When a Ga atom (bonded to 4 O; 2.63 Å from the defect) at interstitial H (charge +1; as a hydroxyl; nearest metals Ga at 2.6 Å, In at 2.7 Å, In at 2.8 Å, In at 2.9 Å and Zn at 3.3 Å) in amorphous oxide with a metal composition of In:Ga:Zn = 5:1:6 is calculated with r2SCAN meta-GGA (remark: not checked against measurements; a learned potential made the glass; without the cell's charged background, about 0.2 eV higher per unit of positive charge; with the core hole its sign may differ), the initial-state Ga 1s core-level shift (CLS) from the mean Ga binding energy in the defect-free film is 0.11 eV and the Ga 1s binding energy shift without final-state effects, relative to the same atom in the absence of the defect is 0.12 eV.
When a Ga atom (bonded to 4 O; 1.79 Å from the defect) at an O vacancy (charge +2; the missing O was bonded to 2 Ga and 1 Zn; nearest metals Ga at 1.8 Å, Zn at 2.5 Å, Ga at 2.6 Å, Ga at 2.7 Å and Ga at 3.4 Å) in amorphous gallium-zinc oxide (1:1 Ga:Zn) is calculated with r2SCAN meta-GGA (remark: not checked against measurements; a learned potential made the glass; includes a lasting rearrangement of the glass; without the cell's charged background, about 0.2 eV higher per unit of positive charge; with the core hole its sign may differ), the initial-state Ga 1s core-level shift (CLS) from the mean Ga binding energy in the defect-free film is 0.49 eV and the Ga 1s binding energy shift without final-state effects, relative to the same atom in the absence of the defect is 0.46 eV.
We ran r2SCAN meta-GGA on a Ga atom (bonded to 4 O; 2.95 Å from the defect) at an O vacancy holding two H (charge +2; as one H on metal and a hydroxyl; the missing O was bonded to 3 Ga; nearest metals Ga at 1.8 Å, Ga at 2.3 Å, Ga at 2.7 Å, Ga at 3.0 Å and Ga at 3.0 Å) in amorphous indium-gallium oxide (1:2 In:Ga) (remark: not checked against measurements; a learned potential made the glass; without the cell's charged background, about 0.2 eV higher per unit of positive charge; with the core hole its sign may differ) and found that its initial-state Ga 1s core-level shift (CLS) from the mean Ga binding energy in the defect-free film is 0.03 eV and its Ga 1s binding energy shift without final-state effects, relative to the same atom in the absence of the defect is 0.11 eV.
We ran r2SCAN meta-GGA on a Ga atom (bonded to 4 O; 3.95 Å from the defect) at interstitial H (charge +1; as a hydroxyl; nearest metals Ga at 2.3 Å, Ga at 2.4 Å, Ga at 2.5 Å, Ga at 2.6 Å and Ga at 3.4 Å) in amorphous Ga-Zn oxide (Ga:Zn = 5:1) (remark: not checked against measurements; a learned potential made the glass; includes a lasting rearrangement of the glass; without the cell's charged background, about 0.2 eV higher per unit of positive charge; with the core hole its sign may differ) and found that its initial-state Ga 1s core-level shift (CLS) from the mean Ga binding energy in the defect-free film is -0.29 eV and its Ga 1s binding energy shift without final-state effects, relative to the same atom in the absence of the defect is 0.01 eV.
When a Ga atom (bonded to 4 O; to 5 O without the defect; 2.97 Å from the defect) at an O vacancy (charge 0; the missing O was bonded to 2 Ga and 1 Zn; nearest metals Ga at 1.5 Å, Zn at 1.8 Å, In at 2.5 Å, Ga at 3.0 Å and Zn at 3.2 Å) in amorphous In-Ga-Zn oxide (In:Ga:Zn = 2:3:1) is calculated with r2SCAN meta-GGA (remark: not checked against measurements; a learned potential made the glass; with the core hole its sign may differ), the initial-state Ga 1s core-level shift (CLS) from the mean Ga binding energy in the defect-free film is 0.34 eV and the Ga 1s binding energy shift without final-state effects, relative to the same atom in the absence of the defect is 0.13 eV.
When a Ga atom (bonded to 4 O; 2.94 Å from the defect) at an O vacancy with one H 4.3 Å away (charge -1; as H on metal; the missing O was bonded to 1 In and 2 Ga; the metals nearest to the vacant site are Ga at 1.6 Å, Ga at 1.7 Å, In at 1.8 Å, Ga at 2.7 Å and Ga at 4.2 Å) in amorphous In-Ga oxide (In:Ga = 1:1) is calculated with r2SCAN meta-GGA (remark: not checked against measurements; a learned potential made the glass; metals trap two of the electrons, and in HSE06 such forms are almost never as stable as charge +1; without the cell's charged background, about 0.2 eV higher per unit of positive charge; with the core hole its sign may differ), the initial-state Ga 1s core-level shift (CLS) from the mean Ga binding energy in the defect-free film is -0.41 eV and the Ga 1s binding energy shift without final-state effects, relative to the same atom in the absence of the defect is 0.08 eV.
When a Ga atom (bonded to 4 O; 3.88 Å from the defect) at interstitial H (charge -1; as a hydroxyl; nearest metals Zn at 2.3 Å, Zn at 2.5 Å, Zn at 2.8 Å, Zn at 3.0 Å and Zn at 3.4 Å) in amorphous gallium-zinc oxide (1:5 Ga:Zn) is calculated with r2SCAN meta-GGA (remark: not checked against measurements; a learned potential made the glass; metals trap two of the electrons, and in HSE06 such forms are almost never as stable as charge +1; includes a lasting rearrangement of the glass; without the cell's charged background, about 0.2 eV higher per unit of positive charge; with the core hole its sign may differ), the initial-state Ga 1s core-level shift (CLS) from the mean Ga binding energy in the defect-free film is -0.13 eV and the Ga 1s binding energy shift without final-state effects, relative to the same atom in the absence of the defect is -0.22 eV.
We ran r2SCAN meta-GGA on a Ga atom (bonded to 6 O; 2.61 Å from the defect) at interstitial H (charge -1; as a hydroxyl; nearest metals Ga at 2.5 Å, Ga at 2.6 Å, Ga at 2.9 Å, Ga at 3.2 Å and Ga at 3.2 Å) in amorphous Ga2O3 (remark: not checked against measurements; a learned potential made the glass; it may ionize in a larger cell; metals trap two of the electrons; without the cell's charged background, about 0.2 eV higher per unit of positive charge; with the core hole its sign may differ) and found that its initial-state Ga 1s core-level shift (CLS) from the mean Ga binding energy in the defect-free film is -0.52 eV and its Ga 1s binding energy shift without final-state effects, relative to the same atom in the absence of the defect is -0.12 eV.
We ran r2SCAN meta-GGA on a Ga atom (bonded to 4 O; 3.44 Å from the defect) at interstitial H (charge +1; as a hydroxyl; nearest metals Ga at 2.4 Å, In at 2.5 Å, In at 2.5 Å, Zn at 2.7 Å and Ga at 2.9 Å) in amorphous In-Ga-Zn oxide (In:Ga:Zn = 1:3:2) (remark: not checked against measurements; a learned potential made the glass; without the cell's charged background, about 0.2 eV higher per unit of positive charge; with the core hole its sign may differ) and found that its initial-state Ga 1s core-level shift (CLS) from the mean Ga binding energy in the defect-free film is 0.30 eV and its Ga 1s binding energy shift without final-state effects, relative to the same atom in the absence of the defect is 0.09 eV.
When a Ga atom (neighbours O at 1.79, 1.83 and 1.90 Å; H at 1.68 Å; nearest metal Ga at 2.89 Å; 1.68 Å from the defect) at an O vacancy holding one H (charge +1; as H on metal; the missing O was bonded to 2 In and 2 Ga; nearest metals Ga at 1.8 Å, Ga at 2.1 Å, In at 2.5 Å, In at 2.6 Å and In at 3.6 Å) in amorphous oxide with a metal composition of In:Ga:Zn = 3:2:1 is calculated with r2SCAN meta-GGA (remark: not checked against measurements; a learned potential made the glass; without the cell's charged background, about 0.2 eV higher per unit of positive charge; with the core hole its sign may differ), the initial-state Ga 1s core-level shift (CLS) from the mean Ga binding energy in the defect-free film is 0.63 eV and the Ga 1s binding energy shift without final-state effects, relative to the same atom in the absence of the defect is 0.51 eV.
We ran r2SCAN meta-GGA on a Ga atom (bonded to 5 O; 3.90 Å from the defect) at an O vacancy holding one H (charge -1; as H on metal; the missing O was bonded to 3 Ga; nearest metals Ga at 1.9 Å, Ga at 2.1 Å, Ga at 2.2 Å, Ga at 3.2 Å and Ga at 3.3 Å) in amorphous In-Ga oxide (In:Ga = 1:5) (remark: not checked against measurements; a learned potential made the glass; metals trap two of the electrons, and in HSE06 such forms are almost never as stable as charge +1; without the cell's charged background, about 0.2 eV higher per unit of positive charge; with the core hole its sign may differ) and found that its initial-state Ga 1s core-level shift (CLS) from the mean Ga binding energy in the defect-free film is -0.26 eV and its Ga 1s binding energy shift without final-state effects, relative to the same atom in the absence of the defect is 0.03 eV.
We ran r2SCAN meta-GGA on a Ga atom (bonded to 4 O; 3.24 Å from the defect) at an O vacancy holding one H (charge +1; as H on metal; the missing O was bonded to 2 Ga and 1 Zn; nearest metals Zn at 1.9 Å, Ga at 2.0 Å, Ga at 2.5 Å, Ga at 3.1 Å and Ga at 3.2 Å) in amorphous gallium-zinc oxide (2:1 Ga:Zn) (remark: not checked against measurements; a learned potential made the glass; without the cell's charged background, about 0.2 eV higher per unit of positive charge; with the core hole its sign may differ) and found that its initial-state Ga 1s core-level shift (CLS) from the mean Ga binding energy in the defect-free film is 0.03 eV and its Ga 1s binding energy shift without final-state effects, relative to the same atom in the absence of the defect is 0.12 eV.
When a Ga atom (bonded to 4 O; 2.04 Å from the defect) at an O vacancy (charge +2; the missing O was bonded to 1 In, 1 Ga and 2 Zn; nearest metals Zn at 1.9 Å, Ga at 2.0 Å, Zn at 2.4 Å, In at 2.5 Å and Ga at 3.2 Å) in amorphous InGaZnO4 is calculated with r2SCAN meta-GGA (remark: not checked against measurements; a learned potential made the glass; without the cell's charged background, about 0.2 eV higher per unit of positive charge; with the core hole its sign may differ), the initial-state Ga 1s core-level shift (CLS) from the mean Ga binding energy in the defect-free film is 0.23 eV and the Ga 1s binding energy shift without final-state effects, relative to the same atom in the absence of the defect is 0.10 eV.
We ran r2SCAN meta-GGA on a Ga atom (bonded to 4 O; 3.10 Å from the defect) at an O vacancy (charge +2; the missing O was bonded to 1 Ga and 2 Zn; nearest metals Zn at 1.8 Å, Ga at 1.9 Å, Zn at 2.2 Å, Ga at 3.1 Å and Zn at 3.4 Å) in amorphous Ga-Zn oxide (Ga:Zn = 1:2) (remark: not checked against measurements; a learned potential made the glass; includes a lasting rearrangement of the glass; without the cell's charged background, about 0.2 eV higher per unit of positive charge; with the core hole its sign may differ) and found that its initial-state Ga 1s core-level shift (CLS) from the mean Ga binding energy in the defect-free film is 0.29 eV and its Ga 1s binding energy shift without final-state effects, relative to the same atom in the absence of the defect is -0.17 eV.
When a Ga atom (bonded to 4 O; 3.73 Å from the defect) at an O vacancy holding one H (charge -1; as H on metal; the missing O was bonded to 1 In, 1 Ga and 1 Zn; nearest metals Ga at 1.5 Å, In at 1.8 Å, Zn at 2.1 Å, In at 3.6 Å and In at 3.6 Å) in amorphous oxide with a metal composition of In:Ga:Zn = 2:1:1 is calculated with r2SCAN meta-GGA (remark: not checked against measurements; a learned potential made the glass; it may ionize in a larger cell; metals trap two of the electrons, and in HSE06 such forms are almost never as stable as charge +1; without the cell's charged background, about 0.2 eV higher per unit of positive charge; with the core hole its sign may differ), the initial-state Ga 1s core-level shift (CLS) from the mean Ga binding energy in the defect-free film is 0.08 eV and the Ga 1s binding energy shift without final-state effects, relative to the same atom in the absence of the defect is 0.04 eV.
When a Ga atom (bonded to 4 O; 3.12 Å from the defect) at interstitial H (charge -1; as H on metal; nearest metals Zn at 1.6 Å, In at 2.2 Å, Zn at 2.6 Å, Ga at 2.7 Å and Ga at 3.1 Å) in amorphous In-Ga-Zn oxide (In:Ga:Zn = 1:3:6) is calculated with r2SCAN meta-GGA (remark: not checked against measurements; a learned potential made the glass; usually not the lowest form at this charge; includes a lasting rearrangement of the glass; without the cell's charged background, about 0.2 eV higher per unit of positive charge; with the core hole its sign may differ), the initial-state Ga 1s core-level shift (CLS) from the mean Ga binding energy in the defect-free film is 0.29 eV and the Ga 1s binding energy shift without final-state effects, relative to the same atom in the absence of the defect is 0.01 eV.
We ran r2SCAN meta-GGA on a Ga atom (bonded to 5 O; 2.77 Å from the defect) (the lower in shift of 2 such) at interstitial H (charge +1; as a hydroxyl; nearest metals Ga at 2.3 Å, In at 2.6 Å, Ga at 2.8 Å, Ga at 2.8 Å and Ga at 2.9 Å) in amorphous oxide with a metal composition of In:Ga:Zn = 1:2:1 (remark: not checked against measurements; a learned potential made the glass; without the cell's charged background, about 0.2 eV higher per unit of positive charge; with the core hole its sign may differ) and found that its initial-state Ga 1s core-level shift (CLS) from the mean Ga binding energy in the defect-free film is 0.35 eV and its Ga 1s binding energy shift without final-state effects, relative to the same atom in the absence of the defect is 0.14 eV.
We ran r2SCAN meta-GGA on a Ga atom (neighbours O at 1.88, 1.90, 1.95 and 2.18 Å; H at 1.68 Å; nearest metal In at 3.14 Å; 1.68 Å from the defect) at interstitial H (charge -1; as H on metal; nearest metals Ga at 1.7 Å, In at 1.9 Å, Ga at 3.0 Å, In at 3.2 Å and In at 3.4 Å) in amorphous indium-gallium oxide (2:1 In:Ga) (remark: not checked against measurements; a learned potential made the glass; the structure isn't a minimum in HSE06; usually not the lowest form at this charge; without the cell's charged background, about 0.2 eV higher per unit of positive charge; with the core hole its sign may differ) and found that its initial-state Ga 1s core-level shift (CLS) from the mean Ga binding energy in the defect-free film is 0.05 eV and its Ga 1s binding energy shift without final-state effects, relative to the same atom in the absence of the defect is 0.03 eV.
When a Ga atom (with a share of the trapped electrons; neighbours O at 1.87, 1.88 and 1.98 Å; nearest metal In at 2.64 Å; 1.83 Å from the defect) at an O vacancy (charge 0; the missing O was bonded to 2 In, 1 Ga and 1 Zn; nearest metals In at 1.7 Å, Ga at 1.8 Å, In at 2.7 Å, Zn at 2.7 Å and Ga at 3.6 Å) in amorphous oxide with a metal composition of In:Ga:Zn = 3:1:2 is calculated with r2SCAN meta-GGA (remark: not checked against measurements; a learned potential made the glass; with the core hole its sign may differ), the initial-state Ga 1s core-level shift (CLS) from the mean Ga binding energy in the defect-free film is -0.01 eV and the Ga 1s binding energy shift without final-state effects, relative to the same atom in the absence of the defect is 0.00 eV.
When a Ga atom (bonded to 4 O; to 5 O without the defect; 2.27 Å from the defect) at an O vacancy (charge 0; the missing O was bonded to 3 Ga; nearest metals Ga at 2.2 Å, Ga at 2.3 Å, Ga at 2.3 Å, Zn at 2.8 Å and Ga at 3.1 Å) in amorphous In-Ga-Zn oxide (In:Ga:Zn = 1:4:1) is calculated with r2SCAN meta-GGA (remark: not checked against measurements; a learned potential made the glass; includes a lasting rearrangement of the glass; with the core hole its sign may differ), the initial-state Ga 1s core-level shift (CLS) from the mean Ga binding energy in the defect-free film is 0.00 eV and the Ga 1s binding energy shift without final-state effects, relative to the same atom in the absence of the defect is 0.04 eV.
When a Ga atom (bonded to 5 O; 3.69 Å from the defect) at interstitial H (charge +1; as a hydroxyl; nearest metals Ga at 2.4 Å, Zn at 2.4 Å, Ga at 2.9 Å, Zn at 3.0 Å and In at 3.3 Å) in amorphous oxide with a metal composition of In:Ga:Zn = 2:1:2 is calculated with r2SCAN meta-GGA (remark: not checked against measurements; a learned potential made the glass; without the cell's charged background, about 0.2 eV higher per unit of positive charge; with the core hole its sign may differ), the initial-state Ga 1s core-level shift (CLS) from the mean Ga binding energy in the defect-free film is 0.17 eV and the Ga 1s binding energy shift without final-state effects, relative to the same atom in the absence of the defect is 0.04 eV.
We ran r2SCAN meta-GGA on a Ga atom (neighbours O at 1.83, 1.85 and 1.88 Å; H at 1.63 Å; nearest metal Zn at 2.96 Å; 1.63 Å from the defect) at an O vacancy holding two H (charge +2; as one H on metal and a hydroxyl; the missing O was bonded to 1 In, 1 Ga and 2 Zn; nearest metals Ga at 1.9 Å, Zn at 2.0 Å, In at 2.6 Å, Ga at 3.3 Å and Zn at 3.5 Å) in amorphous oxide with a metal composition of In:Ga:Zn = 1:1:4 (remark: not checked against measurements; a learned potential made the glass; the structure isn't a minimum in HSE06; without the cell's charged background, about 0.2 eV higher per unit of positive charge; with the core hole its sign may differ) and found that its initial-state Ga 1s core-level shift (CLS) from the mean Ga binding energy in the defect-free film is 0.64 eV and its Ga 1s binding energy shift without final-state effects, relative to the same atom in the absence of the defect is 0.54 eV.